Computed values

| crystal | space group | case | functional | remark | result |
|---|---|---|---|---|---|
| zinc gallium aluminum oxide (ZnGaAlO<sub>4</sub>) | Imma | Eu incorporated on the Zn sublattice (EuZn) | r²SCAN with HSE06 band edges | - | number of unpaired electrons in the +1 charge state 6; number of unpaired electrons in the 0 charge state 7 |
| anti-Ruddlesden-Popper Ca<sub>4</sub>Sb<sub>2</sub>O | I4/mmm | O vacancy (VO) | r²SCAN+rVV10 with HSE06 band edges | further charges may be stable | number of unpaired electrons in the +1 charge state 1; number of unpaired electrons in the 0 charge state 0.00 |
| cubic MgO<sub>2</sub> | - | N incorporated on the O sublattice (NO) | r²SCAN with HSE06 band edges | - | number of unpaired electrons in the +1 charge state 0.00; number of unpaired electrons in the 0 charge state 1; number of unpaired electrons in the -1 charge state 0.00 |
| gallium aluminum phosphide (GaAl<sub>3</sub>P<sub>4</sub>) | P-43m | P vacancy (VP) | r²SCAN with HSE06 band edges | further charges may be stable | number of unpaired electrons in the +3 charge state 0.00; number of unpaired electrons in the +1 charge state 0.00; number of unpaired electrons in the 0 charge state 1; number of unpaired electrons in the -1 charge state 0.00 |